Task: estimate the r²SCAN ΔSCF on r²SCAN+rVV10 geometries result for a C atom (in C6H14N; bonded to H, N and 2 C; one of 2 alike) of the adsorbed product of the step SiH3(NiPr2) → SiH3* + NiPr2* on bare Ge(100), with buckled dimers (p(2×2)) (coverage 0.78 per nm²) (remark: its lab check passed, but had no case like this; the product may have lower forms).
Answer: C 1s core ionization energy (relative to the vacuum level of the surface with no adsorbate, calibrated using one experimental peak) 290.33 eV

Task: estimate the HSE06 ΔSCF on r²SCAN+rVV10 geometries result for a surface C atom (bonded to 3 H, and to B of the adsorbate; 0.5 Å below the adsorbate-free surface's top heavy atom) beside reacted BH3 (turned into CH6B (with CH3 from the slab, on Si)) on SiO2(101) (α-cristobalite, OSiMe3: 2.4 nm⁻², OH: 2.4 nm⁻²) (surface coverage 0.61 nm⁻²) (remark: its lab check passed, but had no case like this; one of several forms of this termination; other products may be lower).
Answer: C 1s core ionization energy (relative to the vacuum level of the surface with no adsorbate, calibrated using one experimental peak) 288.93 eV